Computed values

[HSE06 hybrid DFT] Ga2Al4P3As3 (P3m1, #156), Si atom occupying a Ga lattice site (Si_Ga) (site 1 of 2), 1 in 8 (remark: doubtful): computed maximum bandgap in the neighbourhood of the Fermi energy = 1.414 eV